P-3m1 HfS2(0001) on P63/mmc GaSe(0001)
functional: r2SCAN+rVV10 with HSE06 band edges
valence band offset ΔEv (positive if lower in GaSe): -1.51 eV
conduction band offset ΔEc (positive if lower in GaSe): -1.46 eV

Pt₂Si (112)/HfSiO₄ (101) interface
functional: r2SCAN+rVV10 with HSE06 band edges
remark: this method failed a lab check: a barrier's change between two metals on one substrate
n-type barrier height: 3.86 eV
p-type barrier height: 3.43 eV